Computed values

formula; symmetry; case; method; calculated energy gap [eV]
La1.25Gd0.75O3; P-3m1, #164; disordered solid solution; HSE06; 5.39
CaV0.75Rh0.25O3; Pnma, #62; disordered solid solution; HSE06; 1.47